At the r2SCAN+rVV10 level, LiAlSe₂ (I4̄2d) shows a fully quasi-harmonic mean linear thermal expansivity at room temperature computed with r2SCAN of 10.6 ppm/°C, a r²SCAN fraction of the positive part of CTE(300 K) compensated by modes with γi < 0 of 8 %, a lowest linear thermal expansion coefficient in any direction at room temperature (r2SCAN) of -7.3 ppm/°C, a maximum directional CTE α_max (r2SCAN, 300 K) of 18.8 ppm/°C and a minimum axial CTE at room temperature (r2SCAN+vdW) of -7.3 ppm/°C.